According to HSE, an O vacancy near the interface of orthorhombic HfO$_2$(100) on amorphous Al$_2$O$_3$ (at a depth of 2.1 Å inside the orthorhombic HfO$_2$, measured from interface 2, with 3 Hf nearest neighbours) (remark: one site in one model; a metastable level; this method missed its lab check) has a (0/-1) charge transition level above the VBM of orthorhombic HfO$_2$ of 5.38 eV, a (0/-1) transition level below the conduction band minimum of orthorhombic HfO$_2$ of 0.65 eV, an E(0/-1) − E$_V$, with E$_V$ of amorphous Al$_2$O$_3$ of 4.86 eV, a thermodynamic transition level (0/-1), energy below the conduction band minimum of amorphous Al$_2$O$_3$ of 0.57 eV, a (-1/-2) charge transition level above the VBM of orthorhombic HfO$_2$ of 5.13 eV and a (-1/-2) transition level below the conduction band minimum of orthorhombic HfO$_2$ of 0.90 eV.